Calculated properties

Within HSE06, Se migration by the vacancy mechanism in CuAu-I ordered InGaAs2 [P-4m2] (an ordered alloy, path: the lowest for long-range travel within one plane, on As's site, paired with a vacancy of As, charge +2) (remark: the pair may not be bound; not checked against measurements) is found to have a migration barrier E_m of 2.51 eV. Interstitial silicon diffusion in hexagonal N1 V1 [P-6m2] was studied in optB86b-vdW on r2SCAN geometries (remark: not checked against measurements), where its migration energy for three-dimensional diffusion equals 2.41 eV and its formation energy of the highest transition state for Si migration, referenced to bulk Si equals 10.42 eV. Copper diffusion via vacancies in tetragonal Al3 Ru2 [I4/mmm] (substitutional on the Al site, paired with V_Al) was studied in optB86b-vdW on r2SCAN geometries (remark: not checked against measurements; an upper bound; activation energies built on it missed their lab check), where its migration barrier within the (001) plane equals 0.77 eV, its upper-bound activation energy for migration in three dimensions equals 2.32 eV and its highest transition-state energy among the impurity hops, referenced to the ground-state impurity–vacancy complex equals 0.34 eV. Os migration by the vacancy mechanism in NbB2 [P6/mmm] (on Nb's site, paired with a vacancy of Nb) was studied in PBEsol on r2SCAN geometries (remark: not checked against measurements; activation energies built on it missed their lab check), where its migration barrier within the (001) plane equals 4.93 eV, its upper-bound activation energy for migration in three dimensions equals 7.84 eV and its highest transition-state energy among the impurity hops, referenced to the ground-state impurity–vacancy complex equals 3.02 eV.